{"formula": "diamond-cubic Ge", "sg": "Fd-3m", "case": "Rh on Ge's site, at the measured lattice, charge -1", "xc": "r²SCAN", "remark": "such values missed their lab check; one k-point can split like atoms by about 0.3 eV", "germanium 2p initial-state core-level shift (CLS) in binding energy with respect to the pristine crystal, for the one atom with the lower value among 2 inequivalent types 2.3 Å from the center of the defect [eV]": -0.70, "mean Ge 2p BE shift vs. defect-free bulk in the initial-state approximation (2 atoms 2.3 Å from the defect centre, higher-valued of 2 groups at this distance) [eV]": -0.34, "Ge 2p initial-state CLS (binding-energy scale, perfect-crystal reference) of one atom at a distance of 2.4 Å from the defect centre [eV]": -0.94, "Ge 2p BE(defective) − BE(pristine), initial state only, 2-atom mean for the lower-valued of 2 kinds of site at 3.8 Å from the defect centre [eV]": -0.28, "mean Ge 2p BE shift vs. defect-free bulk in the initial-state approximation (2 atoms 3.8 Å from the defect centre, higher-valued of 2 groups at this distance) [eV]": -0.18, "Ge 2p binding-energy shift from the defect-free crystal in the initial-state approximation (average of 2 atoms 3.9 Å from the defect center) [eV]": -0.19}